Cu3Pd2Pt3 [C2/m] | r2SCAN | electrons per atom (filled shells, Pd 4d): 9.3 | band centre from the Fermi level (filled shells, Pd 4d): -2.81 eV | electrons per atom (filled shells, Pt 5d): 9.0 | band centre from the Fermi level (filled shells, Pt 5d): -3.24 eV | electrons per atom (filled shells, Cu 3d): 9.8 | band centre from the Fermi level (filled shells, Cu 3d): -2.25 eV
As2CrFr2 [Ibam] | r2SCAN+rVV10 | electrons per atom (filled shells, Cr 3d): 4.9 | band centre from the Fermi level (filled shells, Cr 3d): -2.26 eV | electrons per atom (filled shells, As 4s): 1.7 | band centre from the Fermi level (filled shells, As 4s): -10.45 eV | electrons per atom (filled shells, As 4p): 4.1 | band centre from the Fermi level (filled shells, As 4p): -2.20 eV
FeMgO4Ti [P41] | r2SCAN+U | electrons per atom (filled shells, Fe 3d): 6.2 | band centre from the valence band top (filled shells, Fe 3d): -3.48 eV | electrons per atom (filled shells, Ti 3d): 2.0 | band centre from the valence band top (filled shells, Ti 3d): -4.54 eV | electrons per atom (filled shells, O 2p): 5.1 | band centre from the valence band top (filled shells, O 2p): -4.10 eV
Co5La12Pt [C2/m] | r2SCAN+rVV10 | electrons per atom (filled shells, La 5d): 2.2 | band centre from the Fermi level (filled shells, La 5d): -1.63 eV | electrons per atom (filled shells, La 4f): 0.2 | band centre from the Fermi level (filled shells, La 4f): -1.48 eV | electrons per atom (filled shells, Co 3d): 8.0 | band centre from the Fermi level (filled shells, Co 3d): -1.68 eV
AsCu2LaSb [P4/nmm] | r2SCAN | electrons per atom (filled shells, Sb 5s): 1.6 | band centre from the Fermi level (filled shells, Sb 5s): -10.36 eV | electrons per atom (filled shells, Sb 5p): 4.0 | band centre from the Fermi level (filled shells, Sb 5p): -3.63 eV | electrons per atom (filled shells, As 4s): 1.7 | band centre from the Fermi level (filled shells, As 4s): -11.35 eV
Cl6MgRbV [C2] | r2SCAN+U+rVV10 | electrons per atom (filled shells, Rb 4p): 6.0 | band centre from the valence band top (filled shells, Rb 4p): -9.25 eV | electrons per atom (filled shells, V 3d): 3.4 | band centre from the valence band top (filled shells, V 3d): -1.79 eV | electrons per atom (filled shells, Cl 3p): 5.6 | band centre from the valence band top (filled shells, Cl 3p): -2.30 eV
S3Sr2Yb [P-3m1] | r2SCAN+rVV10 | electrons per atom (filled shells, Yb 5d): 1.6 | electrons per atom (filled shells, Yb 4f): 13.8 | band centre from the Fermi level (filled shells, Yb 4f): -0.14 eV | electrons per atom (filled shells, S 3p): 5.1 | band centre from the Fermi level (filled shells, S 3p): -4.07 eV
RaS4SiSr [P21/m] | r2SCAN+rVV10 | electrons per atom (filled shells, Si 3p): 2.3 | electrons per atom (filled shells, S 3p): 5.1 | band centre from the valence band top (filled shells, S 3p): -1.70 eV
Sc3Zn3Zr2 [Immm] | r2SCAN | electrons per atom (filled shells, Sc 3d): 2.1 | band centre from the Fermi level (filled shells, Sc 3d): -1.49 eV | electrons per atom (filled shells, Zr 4d): 3.3 | band centre from the Fermi level (filled shells, Zr 4d): -1.55 eV | electrons per atom (filled shells, Zn 3d): 9.9 | band centre from the Fermi level (filled shells, Zn 3d): -7.27 eV
Fr2I6Pt [Fm-3m] | r2SCAN+rVV10 | electrons per atom (filled shells, Pt 5d): 8.7 | band centre from the valence band top (filled shells, Pt 5d): -3.56 eV | electrons per atom (filled shells, I 5p): 5.3 | band centre from the valence band top (filled shells, I 5p): -1.54 eV
Ir4Sc4Y5 [I4/m] | r2SCAN | electrons per atom (filled shells, Y 4d): 2.0 | band centre from the Fermi level (filled shells, Y 4d): -2.01 eV | electrons per atom (filled shells, Sc 3d): 1.8 | band centre from the Fermi level (filled shells, Sc 3d): -1.97 eV | electrons per atom (filled shells, Ir 5d): 8.2 | band centre from the Fermi level (filled shells, Ir 5d): -2.72 eV
Fe4TeSe3 [Amm2] | r2SCAN+rVV10 | electrons per atom (filled shells, Se 4p): 4.7 | band centre from the valence band top (filled shells, Se 4p): -3.86 eV